Computed values

Formula & Space group & Method & Remark & Result \\
\hline
SnBeSeTe & P6₃mc & rVV10 & - & compression modulus 29 GPa \\
TcAgF6 & R-3 & GGA-PBEsol & - & crystallographic density D_x 4.439 g/cm3; unit cell dimension c 14.91 Å \\
Zr4S7Te & R3m & PET-OMat-S (machine-learned potential) & - & G_H 25.02 GPa; Hill-averaged Young's modulus 61.55 GPa; C11 70.27 GPa; C12 20.30 GPa; C13 19.63 GPa; C33 83.43 GPa \\
ordered Al₀.₂Ga₀.₈Sb₀.₄As₀.₆ & Cm & BLYP & doubtful: it includes the strain energy of another functional's geometry & Al₅Sb₂As₃–Ga₅Sb₂As₃ mixing energy (Cm endmembers as reference) -2.424 meV per atom \\